We ran DFT (r2SCAN) on GaRh4Mg2Si in P4/mmm and found that its basal-plane resistivity due to electron-phonon scattering at room temperature is 3.857 μΩ cm, its ρc (phonon-limited, 300 K) is 4.028 μΩ cm, its electron-phonon interaction constant lambda is 0.069 and its conduction-electron mean free path at room temperature is 53.71 nm. We ran DFT (r2SCAN) on NiCoY2B2N2 in P-4m2 and found that its basal-plane resistivity due to electron-phonon scattering at room temperature is 29.76 μΩ cm, its ρc (phonon-limited, 300 K) is 24.58 μΩ cm, its electron-phonon interaction constant lambda is 0.562 and its conduction-electron mean free path at room temperature is 6.339 nm. We ran DFT (r2SCAN) on GaZnLa in P4/nmm and found that its basal-plane resistivity due to electron-phonon scattering at room temperature is 28.59 μΩ cm, its ρc (phonon-limited, 300 K) is 114.8 μΩ cm, its electron-phonon interaction constant lambda is 0.323 and its conduction-electron mean free path at room temperature is 7.341 nm. When Nb2WMo2 in I4/mmm is calculated with DFT (r2SCAN), the basal-plane resistivity due to electron-phonon scattering at room temperature is 4.934 μΩ cm, the ρc (phonon-limited, 300 K) is 6.562 μΩ cm, the electron-phonon interaction constant lambda is 0.286 and the conduction-electron mean free path at room temperature is 15.60 nm. We ran DFT (r2SCAN) on AgCuZr in P4/nmm and found that its basal-plane resistivity due to electron-phonon scattering at room temperature is 28.42 μΩ cm, its ρc (phonon-limited, 300 K) is 30.09 μΩ cm, its electron-phonon interaction constant lambda is 0.410 and its conduction-electron mean free path at room temperature is 5.879 nm. We ran DFT (r2SCAN) on Mg3Si2 in P4/mbm and found that its basal-plane resistivity due to electron-phonon scattering at room temperature is 16.49 μΩ cm, its ρc (phonon-limited, 300 K) is 7.000 μΩ cm, its electron-phonon interaction constant lambda is 0.328 and its conduction-electron mean free path at room temperature is 14.58 nm. We ran DFT (r2SCAN) on AlB2-type HfB2 in P6/mmm and found that its basal-plane resistivity due to electron-phonon scattering at room temperature is 4.688 μΩ cm, its ρc (phonon-limited, 300 K) is 5.697 μΩ cm, its electron-phonon interaction constant lambda is 0.134 and its conduction-electron mean free path at room temperature is 45.81 nm. In the lab, HfB2 (P6/mmm) shows a resistivity of 10 μΩ cm. When Ga2Pd4ZrSc in P-6m2 is calculated with DFT (r2SCAN), the basal-plane resistivity due to electron-phonon scattering at room temperature is 26.19 μΩ cm, the ρc (phonon-limited, 300 K) is 63.70 μΩ cm, the electron-phonon interaction constant lambda is 0.569 and the conduction-electron mean free path at room temperature is 4.160 nm. When Pt (uniaxial strain ε = +3% along [111]) is calculated with DFT (PBEsol), the basal-plane resistivity due to electron-phonon scattering at room temperature is 8.025 μΩ cm and the conduction-electron mean free path at room temperature is 5.641 nm. As measured, unstrained Pt (fcc, Fm-3m) has a resistivity of 9.8 μΩ cm (273 K). We ran DFT (r2SCAN) on Ni2CuIn in P4/mmm and found that its basal-plane resistivity due to electron-phonon scattering at room temperature is 10.47 μΩ cm, its ρc (phonon-limited, 300 K) is 5.090 μΩ cm, its electron-phonon interaction constant lambda is 0.124 and its conduction-electron mean free path at room temperature is 20.98 nm. When LaGe2Al2 in I4/mmm is calculated with DFT (r2SCAN), the basal-plane resistivity due to electron-phonon scattering at room temperature is 51.88 μΩ cm, the ρc (phonon-limited, 300 K) is 33.62 μΩ cm, the electron-phonon interaction constant lambda is 0.878 and the conduction-electron mean free path at room temperature is 4.282 nm. We ran DFT (r2SCAN) on CaY2Au3 in P4/mmm and found that its basal-plane resistivity due to electron-phonon scattering at room temperature is 18.63 μΩ cm, its ρc (phonon-limited, 300 K) is 27.36 μΩ cm, its electron-phonon interaction constant lambda is 0.444 and its conduction-electron mean free path at room temperature is 6.346 nm. When AlSc3Ru2 in P4/mmm is calculated with DFT (r2SCAN), the basal-plane resistivity due to electron-phonon scattering at room temperature is 8.020 μΩ cm, the ρc (phonon-limited, 300 K) is 19.08 μΩ cm, the electron-phonon interaction constant lambda is 0.240 and the conduction-electron mean free path at room temperature is 14.07 nm. When AlZn2CuY4 in R-3m is calculated with DFT (r2SCAN), the basal-plane resistivity due to electron-phonon scattering at room temperature is 55.10 μΩ cm, the ρc (phonon-limited, 300 K) is 55.68 μΩ cm, the electron-phonon interaction constant lambda is 0.561 and the conduction-electron mean free path at room temperature is 3.021 nm. We ran DFT (r2SCAN) on Al3NiTa2 in R-3m and found that its basal-plane resistivity due to electron-phonon scattering at room temperature is 23.36 μΩ cm, its ρc (phonon-limited, 300 K) is 18.27 μΩ cm, its electron-phonon interaction constant lambda is 0.236 and its conduction-electron mean free path at room temperature is 7.851 nm. When CuPdBaSi in R3m is calculated with DFT (r2SCAN), the basal-plane resistivity due to electron-phonon scattering at room temperature is 15.14 μΩ cm, the ρc (phonon-limited, 300 K) is 358.8 μΩ cm, the electron-phonon interaction constant lambda is 0.458 and the conduction-electron mean free path at room temperature is 6.860 nm.